First-principles data

[r2SCAN+rVV10] Pbcn Mo2C(010) on P42/n Ag4SiO4(110) (remark: this method failed a lab check: work of separation): work of separation W_sep = 2.88 J/m²
[r2SCAN+rVV10] tetragonal SnO2(110)/SiC(110) [F-43m]: work of separation W_sep = 1.81 J/m², shortest distance across the interface = 1.68 Å, interfacial dipole shift = 0.89 eV
[r2SCAN+rVV10] monoclinic La2Si2O7(011)/rhombohedral MoS2(0001): work of separation W_sep = 0.35 J/m², shortest distance across the interface = 3.16 Å, interfacial dipole shift = -0.61 eV
[r2SCAN+rVV10] body-centered tetragonal In(101)/cubic TiPtGe(110) (remark: this method failed a lab check: work of separation): work of separation W_sep = 2.04 J/m²